tetragonal Fe (space group I4/mmm), under uniaxial strain of +1.2% in the [001] direction / DFT (PBE) / mean transverse strain -0.197 %
hexagonal GaN (space group P-6m2) / rev-vdW-DF2 / elastic constant C33 29.90 GPa / elastic constant C44 15.35 GPa / Poisson's ratio (Hill average) 0.282; vs experimental value: GaN (wurtzite, P63mc): Poisson's ratio 0.23
monoclinic Sb2STe2 (space group Cm) / HSE06@PBE / computed smallest direct gap 0.564 eV
SnGeSi2O8 (space group P1), +1.5% uniaxial strain along [001], other dimensions held / HSE06@PBE / computed band gap 5.2 eV
cubic KZnF3, under uniaxial strain of +1% in the [001] direction / rSCAN (remark: doubtful) / hole mass (harmonic mean over directions) 1.135 m_e
tetragonal Ba3ZrTi2O9 (space group P4mm) / DFT (PBEsol) / lattice constant a 4.053 Å / lattice constant c 12.13 Å / density 6.188 g/cm³ / mean distance to the nearest neighbour 2.145 Å / shortest distance from O to its first shell of neighbours 1.871 Å / longest distance from O to its first shell of neighbours 2.069 Å
tetragonal Al3Ge2 (space group P4/mbm) / PET-OMat-S (machine-learned potential) / volume 18 Å³ per atom
BiScAl2O6 (space group I-42m), at 4 GPa / DFT (PBEsol) / lattice constant a 5.158 Å / lattice constant c 7.427 Å / density 6.789 g/cm³ / mean distance to the nearest neighbour 1.958 Å / shortest distance from Al to its first shell of neighbours 1.857 Å / longest distance from Al to its first shell of neighbours 1.895 Å
monoclinic PtReSe2Te2 (space group Pm) / AM05 / density of states within about 0.2 eV of the Fermi level 0.540 states/eV per atom
VTaGe4 (space group Pmc21) / PET-OMat-S (machine-learned potential) (remark: without LO-TO splitting) / highest zone-center phonon 308 cm⁻¹
MgWO4 (space group Cmcm) / r2SCAN0 / computed smallest direct gap 7.252 eV; vs experimental value: MgWO4 (wolframite, P2/c): band gap 4.06 eV (direct, optical absorption)
rhombohedral Hf5SiN8 (space group R-3m), at 10 GPa / DFT (PBE) / computed smallest direct gap 1.174 eV